Computed values

formula	space group	system	theory	remark	result
Ta2Zr4C5	#12	(110) surface, t_film = 9.3 Å	BLYP	-	density of states within about 0.2 eV of the Fermi energy 0.542 states/eV per atom
Cu6Y2Ca	#191	(10-10) surface, t_film = 18.8 Å	AM05	-	E_vac − EF 3.19 eV
ScBiO3	Pnma	(100) surface, 8.8 Å film	LDA	doubtful: it includes the strain energy of another functional's geometry	γ_surf 1.25 J m⁻²
ordered Ta0.25Nb0.75Mo	#10	-	r²SCAN	-	unit-cell parameter a 2.812 Å; unit-cell edge length b 8.961 Å; c-axis length 5.358 Å; density ρ 10.51 g/cc; mean NN distance 2.756 Å; β (conventional cell) 99.11 deg
Ru2CaBa3O9	#194	tellurium incorporated on the ruthenium sublattice, site fraction 1/4	r2SCAN+rVV10	not the ground state; doubtful: it includes the strain energy of another functional's geometry	substitutional energy -0.72 eV
Hg2Zn2S3Se	Cm	I substituting for Se, 1 in 4	r²SCAN	-	unit-cell parameter a 15.17 Å; unit-cell edge length b 4.050 Å; c-axis length 7.094 Å; mean dopant-site bond length (CN = 4) 2.894 Å; ΔV/V (per-atom volumes) 3.190 %
Ba2IrBiO6	P-1	-	GGA-PBEsol	-	formation enthalpy -1.80 eV per atom
Cu2CdGeSeTe3	Cm	(010) surface, 12.8 Å film	r²SCAN	-	EA 4.54 eV
AgLaSrSTe2	#63	(010) surface, t_film = 7.2 Å	HISS	-	ionisation energy 4.81 eV
Zn2MnN3	#36	-	HSE06	not the ground state	magnetic moment per atom 0.33 μB per atom
Cu5ScY4	#123	-	r²SCAN	-	density of states within about 0.2 eV of the Fermi energy 0.595 states/eV per atom
La4CaSe5	#87	neutral carbon at an interstitial site, 30-atom supercell, elemental reference states	r²SCAN	-	formation energy E_f 1.66 eV